crystal	space group	case	functional	remark	result
molybdenum monocarbide	P6̄m2	Niᵢ migration	DFT (r2SCAN)	-	Bader charge of Ni (at the transition state) -0.16 e; magnetic moment of Ni (at the transition state) 0.31 μB; relaxation volume (at the transition state) 13.4 Å³; shortest Ni-C distance (at the transition state) 2.02 Å; shortest Ni-Mo distance (at the transition state) 2.26 Å
Ni interstitial in a-Ga₂O₃	-	charge: +2, configurational average over supercells	DFT (r2SCAN)	a learned potential made the glass	Bader charge of Ni (at the start of migration) 1.25 e; net spin moment (at the start of migration) 2 μB; distance from Ni to its nearest atom (at the start of migration) 1.91 Å; strain energy of the glass (at the start of migration) 2.79 eV